Task: estimate the r²SCAN+U result for cubic PuGdBa<sub>2</sub>O<sub>6</sub> (Fm-3m).
Answer: Ba 5p PDOS per atom integrated over occupied states 5.9, band center ε_5p − E<sub>VBM</sub> of occupied Ba states -11.90 eV, Gd 5d PDOS per atom integrated over occupied states 1.3, band center ε_5d − E<sub>VBM</sub> of occupied Gd states -2.81 eV, Gd 4f PDOS per atom integrated over occupied states 7.1 and band center ε_4f − E<sub>VBM</sub> of occupied Gd states -2.08 eV

Q: What does r²SCAN give for orthorhombic SnAuPdRh (Pmmm)?
A: The elastic tensor component C<sub>11</sub> is 223 GPa, the elastic tensor component C<sub>12</sub> is 165 GPa, the elastic tensor component C<sub>13</sub> is 147 GPa, the elastic tensor component C<sub>22</sub> is 241 GPa, the elastic tensor component C<sub>23</sub> is 123 GPa and the elastic tensor component C<sub>33</sub> is 224 GPa.